formula & space group & system & lab value & functional & remark & result \\
\hline
TaMoTe₄ & P-6m2, No. 187 & neutral Ta-on-Mo antisite (TaMo), supercell size: 24 atoms, reference: pure elements & - & DFT-r2SCAN & doubtful: it includes the strain energy of another functional's geometry & E_form -0.25 eV \\
CdInAlO₄ & Imma, No. 74 & - & - & DFT-PBE & - & average volume per atom 12.6 Å^3/atom \\
211 MAX phase Nb₂AlC & - & neutral missing C atom (VC), supercell size: 32 atoms, reference: pure elements & - & PET-OMAD-S (machine-learned potential) & - & E_form 2.50 eV \\
InGaSe₂ & Cm, No. 8 & - & - & PBE+D3(BJ) & - & average layer spacing d_avg 8.165 Å \\
HfNbAlC & P-3m1 & - & - & DFT-PBE & - & average volume per atom 15.7 Å^3/atom \\
TiSi(100) surface & Cmmm, No. 65 & 14.5 Å thick & - & DFT-PBE & doubtful: it includes the strain energy of another functional's geometry & surface energy σ 1.49 J m⁻² \\
Al₃InAs₄ & P-43m, No. 215 & - & - & PET-MAD-S 1.6 (machine-learned potential) & - & B0 64 GPa \\
GaAl₂Sb₂As(100) surface & Imm2, No. 44 & 4.3 Å thick & - & DFT-PBE & - & surface energy σ 0.43 J m⁻² \\
ZrTiSi₂ & P2₁/m, No. 11 & - & - & PET-MAD-S 1.6 (machine-learned potential) & without LO-TO splitting & highest phonon wavenumber at q = 0 (without LO–TO splitting) 422 cm^-1 \\
GaAl₃As₃Bi & R3m, No. 160 & Sn substitutional on Ga (SnGa), sublattice concentration 1/4 & - & DFT-r2SCAN & - & a 4.168 Å; lattice parameter c 40.64 Å; mean distance between the dopant and its 4 nearest neighbours 2.671 Å; change in average atomic volume 2.043 % \\
HfTiSi₄ & Amm2, No. 38 & neutral missing Ti atom (VTi), 30-site supercell & - & DFT-PBEsol & - & mean radial shift ⟨Δr⟩ of the defect's first neighbours (negative if inward) -0.092 Å; maximum host-atom displacement 0.158 Å \\
γ-CuBr & - & - & formation enthalpy -104.6 kJ/mol (298 K) & PET-MAD-S 1.6 (machine-learned potential) & - & ΔEf -0.42 eV atom⁻¹ \\
Al₄PAs₃ & Cm, No. 8 & neutral Al-on-P antisite (AlP) (site 2 of 2), supercell size: 32 atoms, reference: pure elements & - & MACE-MPA-0 (machine-learned potential) & - & E_form 2.84 eV \\
Ni₂InSb(100) surface & Pmn2₁, No. 31 & 3.8 Å thick & - & AM05 & - & work function 4.10 eV \\
rock-salt ZnO(001) surface & - & 8.5 Å thick & - & DFT-PBE & doubtful: it includes the strain energy of another functional's geometry & surface energy σ 0.69 J m⁻² \\
TaNb₃N₄ & Fmm2, No. 42 & B substitutional on N (BN) (next to 4 Nb and 2 Ta), B doping level: 8.33% & - & DFT-PBE & - & mean density of states in a window of roughly ±0.4 eV centred on EF 0.280 states/eV per atom \\